Simulation summary

PBEsol predicts that BaPbN2C2S2Cl2 (Pm, No. 6) has a ΔH_f of -0.70 eV/atom.
PBEsol gives RuCu9Al2 (P-3m1, No. 164) a ΔH_f of -0.01 eV/atom.
MACE-MPA-0 (machine-learned potential) gives Mo2Co3Pt3 (Pmmm, No. 47) a ΔH_f of -0.06 eV/atom.
PET-OMat-S (machine-learned potential) predicts that Sn6SSe2Te3 (C2/m, No. 12) has a ΔH_f of -0.36 eV/atom.
rev-vdW-DF2 gives PbSnBr2I2 (R3m, No. 160) a ΔH_f of -0.98 eV/atom.
r2SCAN gives Pb3ZrTi2O9 (P4/mmm, No. 123) a ΔH_f of -2.60 eV/atom.
MACE-MPA-0 (machine-learned potential) gives NbAl3 (I4/mmm, No. 139) a ΔH_f of -0.35 eV/atom.
rev-vdW-DF2 predicts that TiNbCN (P4/mmm, No. 123) (remark: doubtful: it includes the strain energy of another functional's geometry) has a ΔH_f of -1.23 eV/atom.
PBEsol gives Sn2CO6 (C2) a ΔH_f of -1.28 eV/atom.
PBEsol predicts that MgCdZn2O4 (P3m1, No. 156) (P3m1 chemical order, 30% hetero-pairs) has a ΔH_f of -1.64 eV/atom.
PBE predicts that B6Sb (R-3m, No. 166) has a ΔH_f of 0.03 eV/atom.
r2SCAN predicts that Sr2HfZrO6 (Fm-3m, No. 225) has a ΔH_f of -3.58 eV/atom.
r2SCAN gives RhCo (R-3m, No. 166) (remark: doubtful: it includes the strain energy of another functional's geometry) a ΔH_f of 0.03 eV/atom.
PBEsol predicts that ZrTiSiGe (Pm) has a ΔH_f of -0.83 eV/atom.
PBEsol predicts that CoCuIn (P6_3/mmc, No. 194) has a ΔH_f of 0.16 eV/atom.
LAK predicts that rhombohedral BiAlO3 (remark: doubtful: it includes the strain energy of another functional's geometry) has a ΔH_f of -2.31 eV/atom.
PBE predicts that PbSiCSn (P3m1, No. 156) (remark: doubtful: it includes the strain energy of another functional's geometry) has a ΔH_f of 0.48 eV/atom.
PBEsol gives Chevrel-phase Mo6TlSe8 a ΔH_f of -0.53 eV/atom.
r2SCAN+D3(BJ) predicts that Ga2Al2SnO8 (C2/m, No. 12) has a ΔH_f of -2.51 eV/atom.
PBE gives CaPbZr2O6 (P4/mmm, No. 123) a ΔH_f of -2.81 eV/atom.
SevenNet-0 (machine-learned potential) gives GaC2N (P222_1, No. 17) (remark: doubtful: it relaxed to a cell whose proportions differ from the given one's by over 8%) a ΔH_f of 0.55 eV/atom.
r2SCAN+D3(BJ) predicts that Al3P2As (P3m1, No. 156) has a ΔH_f of -0.68 eV/atom.
PBE predicts that Mg4Sn3SiN8 (P3m1, No. 156) has a ΔH_f of -0.36 eV/atom.
r2SCAN gives MoAg (Pmma, No. 51) a ΔH_f of 0.54 eV/atom.
LDA predicts that Al4C2Ge (R3m, No. 160) has a ΔH_f of 0.13 eV/atom.
LDA gives HgZnSe2 (P3m1) a ΔH_f of -0.41 eV/atom.
rev-vdW-DF2 predicts that SnMoSTe3 (P3m1, No. 156) has a ΔH_f of -0.17 eV/atom.
PBE+U gives Co2SnO5 (C2/c) a ΔH_f of -1.51 eV/atom.
PBE+U gives SnCrO2F2 (C2/c, No. 15) a ΔH_f of -2.35 eV/atom.
MACE-MPA-0 (machine-learned potential) predicts that MoMn (R-3m, No. 166) (remark: not the ground state) has a ΔH_f of 0.30 eV/atom.
r2SCAN predicts that GaIn6As5Sb2 (R3m, No. 160) (remark: doubtful: it includes the strain energy of another functional's geometry) has a ΔH_f of -0.31 eV/atom.
rev-vdW-DF2 gives Mo2SeTe3 (P3m1, No. 156) a ΔH_f of -0.34 eV/atom.